DFT results

* MgZrPd (P31m, trigonal), neutral V_Pd (6-fold site), 27-atom supercell, referenced to the pure elements: mBEEF (remark: doubtful: it includes the strain energy of another functional's geometry) defect formation energy 1.70 eV